First-principles data

formula  system  functional  remark  result
amorphous 4:1:1 indium-gallium-zinc oxide  O atom (bonded to 4 In; 3.25 Å from the defect) at an O vacancy holding two H (charge 0; as two H on metals; the missing O was bonded to 3 In; nearest metals In at 2.1 Å, In at 2.2 Å, In at 2.2 Å, In at 3.0 Å and In at 3.4 Å)  LAK on r2SCAN geometries  such values missed their lab check; a learned potential made the glass  ¹⁷O quadrupolar coupling constant C_Q -2.92 MHz
a-InGaO (In:Ga = 1:2)  O atom (bonded to 3 Ga at 1.85 to 1.99 Å), non-defective cell, melt-quench realization 3  r2SCAN meta-GGA  such values missed their lab check; a learned potential made the glass  ¹⁷O quadrupolar coupling constant C_Q 4.51 MHz; η_Q 0.40